## FOTi (P2/m)
r2SCAN+U results
electron density-of-states effective mass: 1.0 m₀
conduction-band effective DOS at 300 K: 2.5e+19 cm⁻³
separation between the lowest conduction band and the next one of the same spin: 0.66 eV
m$_h$: 5.5 m₀
hole density-of-states effective mass: 9.4 m₀
effective DOS N$_v$ (T = 300 K): 7.2e+20 cm⁻³

## Ba$_3$MoO$_6$ (R$\bar{3}$)
r2SCAN results
electron density-of-states effective mass: 3.1 m₀
conduction-band effective DOS at 300 K: 1.3e+20 cm⁻³
energy separation between the two lowest conduction bands: 0.11 eV
m$_h$: 8.4 m₀
hole density-of-states effective mass: 15 m₀
effective DOS N$_v$ (T = 300 K): 1.5e+21 cm⁻³

## AlBa$_2$SbSe$_5$ (Cmc2$_1$)
r2SCAN+rVV10 results
electron density-of-states effective mass: 1.8 m₀
conduction-band effective DOS at 300 K: 6.1e+19 cm⁻³
energy separation between the two lowest conduction bands: 0.00 eV
m$_h$: 0.86 m₀
hole density-of-states effective mass: 1.6 m₀
effective DOS N$_v$ (T = 300 K): 4.9e+19 cm⁻³

## SbCl5 (P63/mmc)
r2SCAN+rVV10 results
electron density-of-states effective mass: 0.46 m₀
conduction-band effective DOS at 300 K: 7.7e+18 cm⁻³
energy separation between the two lowest conduction bands: 0.09 eV
m$_h$: 6.2 m₀
hole density-of-states effective mass: 9.3 m₀
effective DOS N$_v$ (T = 300 K): 7.1e+20 cm⁻³

## Na3Nd2AcTe6 (C2/m)
r2SCAN+rVV10 results
electron density-of-states effective mass: 1.0 m₀
conduction-band effective DOS at 300 K: 2.5e+19 cm⁻³
energy separation between the two lowest conduction bands: 0.40 eV
m$_h$: 0.88 m₀
hole density-of-states effective mass: 2.4 m₀
effective DOS N$_v$ (T = 300 K): 9.2e+19 cm⁻³

## Sr2CuAgP2 (P-6m2)
r2SCAN results
electron density-of-states effective mass: 2.8 m₀
conduction-band effective DOS at 300 K: 1.2e+20 cm⁻³
energy separation between the two lowest conduction bands: 0.12 eV
m$_h$: 0.22 m₀
hole density-of-states effective mass: 0.46 m₀
effective DOS N$_v$ (T = 300 K): 7.9e+18 cm⁻³

## H$_2$MgO$_{10}$P$_2$V$_2$ (P$\bar{1}$)
r2SCAN+U results
electron density-of-states effective mass: 16 m₀
conduction-band effective DOS at 300 K: 1.6e+21 cm⁻³
separation between the lowest conduction band and the next one of the same spin: 0.14 eV
m$_h$: 28 m₀
hole density-of-states effective mass: 16 m₀
effective DOS N$_v$ (T = 300 K): 1.6e+21 cm⁻³

## Ca$_2$K$_3$NpSe$_6$ (C2/m)
r2SCAN+rVV10 results
electron density-of-states effective mass: 6.4 m₀
conduction-band effective DOS at 300 K: 4.1e+20 cm⁻³
separation between the lowest conduction band and the next one of the same spin: 0.01 eV
m$_h$: 5.6 m₀
hole density-of-states effective mass: 7.6 m₀
effective DOS N$_v$ (T = 300 K): 5.3e+20 cm⁻³

## BaSrTeS (R3m)
r2SCAN+rVV10 results
electron density-of-states effective mass: 1.0 m₀
conduction-band effective DOS at 300 K: 2.6e+19 cm⁻³
energy separation between the two lowest conduction bands: 2.53 eV
m$_h$: 0.80 m₀
hole density-of-states effective mass: 1.3 m₀
effective DOS N$_v$ (T = 300 K): 3.9e+19 cm⁻³

## Ba$_2$S$_4$Te (P2$_1$/m)
r2SCAN+rVV10 results
electron density-of-states effective mass: 0.81 m₀
conduction-band effective DOS at 300 K: 1.8e+19 cm⁻³
energy separation between the two lowest conduction bands: 0.29 eV
m$_h$: 1.6 m₀
hole density-of-states effective mass: 3.0 m₀
effective DOS N$_v$ (T = 300 K): 1.3e+20 cm⁻³

## As$_2$Ca$_5$OS (Cmc2$_1$)
r2SCAN results
electron density-of-states effective mass: 0.58 m₀
conduction-band effective DOS at 300 K: 1.1e+19 cm⁻³
energy separation between the two lowest conduction bands: 0.24 eV
m$_h$: 0.45 m₀
hole density-of-states effective mass: 1.7 m₀
effective DOS N$_v$ (T = 300 K): 5.7e+19 cm⁻³

## GaO (Imm2)
r2SCAN results
electron density-of-states effective mass: 0.28 m₀
conduction-band effective DOS at 300 K: 3.6e+18 cm⁻³
energy separation between the two lowest conduction bands: 1.89 eV
m$_h$: 0.57 m₀
hole density-of-states effective mass: 1.9 m₀
effective DOS N$_v$ (T = 300 K): 6.4e+19 cm⁻³

## Ba$_2$CaCl$_2$O$_2$ (I4/mmm)
r2SCAN results
electron density-of-states effective mass: 0.55 m₀
conduction-band effective DOS at 300 K: 1e+19 cm⁻³
energy separation between the two lowest conduction bands: 0.44 eV
m$_h$: 1.5 m₀
hole density-of-states effective mass: 5.0 m₀
effective DOS N$_v$ (T = 300 K): 2.8e+20 cm⁻³

## BrHgInSe (P3m1)
r2SCAN+rVV10 results
electron density-of-states effective mass: 0.17 m₀
conduction-band effective DOS at 300 K: 1.8e+18 cm⁻³
energy separation between the two lowest conduction bands: 2.28 eV
m$_h$: 0.55 m₀
hole density-of-states effective mass: 2.1 m₀
effective DOS N$_v$ (T = 300 K): 7.8e+19 cm⁻³

## Tl3TiF6 (Immm)
r2SCAN+U results
electron density-of-states effective mass: 1.4 m₀
conduction-band effective DOS at 300 K: 4e+19 cm⁻³
separation between the lowest conduction band and the next one of the same spin: 0.34 eV
energy of the opposite-spin conduction band minimum above the CBM: 0.02 eV
m$_h$: 23 m₀
hole density-of-states effective mass: 15 m₀

## C$_2$H$_6$O$_6$P$_2$Pu (P2$_1$/c)
r2SCAN+rVV10 results
electron density-of-states effective mass: 17 m₀
conduction-band effective DOS at 300 K: 1.7e+21 cm⁻³
separation between the lowest conduction band and the next one of the same spin: 0.00 eV
energy of the opposite-spin conduction band minimum above the CBM: 0.97 eV
m$_h$: 12 m₀
in-plane hole effective mass: 8.2 m₀